Simulation summary

A neutral O vacancy in SrSc2O4 (space group Fd-3m) (56-atom cell, from the pure elements) was studied in MACE-MPA-0 (machine-learned potential), where its formation energy equals 4.85 eV. Within HSEsol+SOC, the (010) surface of Sc3Ta2NbC6 (space group C2/m) (9.5 Å film) is found to have a calculated band gap of 0.00 eV. the Sr$_3$GeO (100) surface (space group Pnma) (t$_{film}$ = 14.2 Å) was studied in HISS+SOC, where its VBM depth below vacuum equals 1.92 eV. P substituting for C in YMnC2 (space group P63/mmc) (1 in 16) was studied in SCAN+rVV10 (remark: doubtful), where its cell spin magnetic moment equals 20.5 Bohr magnetons. NbMnCd$_2$O$_6$ (space group C2) was studied in r2SCAN (remark: not the ground state), where its θ$_D$^el equals 489.1 K. Within PBEsol, the Hg$_2$CdSe$_2$Te (100) surface (space group Cmc2$_1$) (t$_{film}$ = 6.6 Å) is found to have a specific surface energy of 0.17 J/m². GaIr$_2$Ti$_8$ (space group C2/m) was studied in r2SCAN, where its shortest interatomic distance d$_{min}$ equals 2.587 Å. AuRhMg$_2$ (space group Fm-3m) was studied in HSEsol, where its electronic DOS in a window of about ±0.4 eV centered on the Fermi energy equals 0.318 states/eV per atom. A neutral Mg-on-Zn antisite ($\mathrm{Mg_{Zn}}$) (site 3 of 5) in Zn$_5$MgS$_5$Se (space group Cm) (36-atom host supercell) was studied in DD-r²SCANH, where its calculated largest spacing between adjacent energy levels near the Fermi level equals 3.658 eV and its calculated gap between the highest occupied and lowest unoccupied levels equals 3.658 eV. the GaIr$_2$TiLa (100) surface (space group I-4m2) (t$_{film}$ = 8.1 Å) was studied in r2SCAN, where its ⟨d$_{NN}$⟩ equals 2.593 Å, its height difference between the highest and lowest nuclei in the film equals 6.115 Å and its shortest interatomic distance d$_{min}$ equals 2.429 Å. Within PBEsol, AlFeMnW (space group F-43m) is found to have an elastic stiffness c44 of 152.7 GPa, a Hill-averaged Poisson ratio of 0.261, an isotropic aggregate V$_P$ of 6.521 km s⁻¹, a S-wave velocity of the polycrystalline material of 3.710 km s⁻¹ and a θ$_D$^el of 533.5 K. A neutral Hf monovacancy ($\mathrm{V_{Hf}}$) in Al$_3$CuCoRhHf$_3$ (space group P-6) (27 atoms per supercell, pure elements as reference) was studied in PBEsol, where its formation energy equals 3.58 eV. Within HSE06, the MnZr$_5$Sb$_2$ (100) surface (space group I4/mcm) (t$_{film}$ = 11.0 Å) is found to have an electronic DOS in a window of about ±0.2 eV centered on the Fermi energy of 0.552 states/eV per atom, a spin polarization around the Fermi energy of 20.30 % and a maximum spin magnetic moment on a single atom of 2.879 Bohr magnetons. The (010) surface of Zr5CN4 (space group Immm) (6.9 Å film) was studied in r2SCAN, where its ⟨d$_{NN}$⟩ equals 2.238 Å, its height difference between the highest and lowest nuclei in the film equals 4.727 Å and its shortest interatomic distance d$_{min}$ equals 2.162 Å. Within r2SCAN, W$_2$Cr$_3$Sc (space group Cm) is found to have a heat of formation of 0.39 eV/atom. A neutral Te monovacancy ($\mathrm{V_{Te}}$) (site 3 of 4) in HgCd$_2$SeTe$_2$ (space group P3m1) (36 atoms per supercell, pure elements as reference) was studied in r2SCAN, where its formation energy equals 1.32 eV. Within HSE06, the Al$_2$PdTi$_3$ (100) surface (space group Cmmm) (t$_{film}$ = 3.8 Å) (remark: doubtful: it includes the strain energy of another functional's geometry) is found to have a specific surface energy of 1.94 J/m². Within HSE06, a neutral Ge monovacancy ($\mathrm{V_{Ge}}$) (site 1 of 3) in orthorhombic strontium digermanide (24-atom host supercell) is found to have a calculated largest spacing between adjacent energy levels near the Fermi level of 0.303 eV and a calculated gap between the highest occupied and lowest unoccupied levels of 0.303 eV. Within HSE06, substitutional Au on the Ru site ($\mathrm{Au_{Ru}}$) (next to 3 Ir and 9 Ru) in IrRu$_3$ (space group P-6m2) (1 in every 27 substituted) is found to have an electronic DOS in a window of about ±0.4 eV centered on the Fermi energy of 0.633 states/eV per atom. the InPdSr (001) surface (space group Pnma) (t$_{film}$ = 12.7 Å) was studied in PBEsol, where its work function equals 2.70 eV. Substitutional Al on the Ge site ($\mathrm{Al_{Ge}}$) in Zn$_3$Ba$_4$Ge (space group Pmm2) (1 in every 4 substituted) was studied in PBEsol, where its ΔE$_{sub}$ equals 0.79 eV. LaO$_3$ (space group Cmcm) was studied in TM (remark: doubtful: it includes the strain energy of another functional's geometry), where its heat of formation equals -2.25 eV/atom. Cs2LiAgBrCl3 (space group Pmm2) was studied in PBEsol, where its atomic volume equals 30.2 A^3/atom. Substitutional Ca on the Sr site ($\mathrm{Ca_{Sr}}$) in TaSr$_6$O$_8$ (space group Fm-3m) (1 in every 12 substituted) was studied in r2SCAN, where its lattice parameter a equals 10.13 Å, its mean dopant–neighbour distance over the 6 closest atoms equals 2.474 Å and its per-atom volume change ΔV/V$_0$ equals -1.549 %.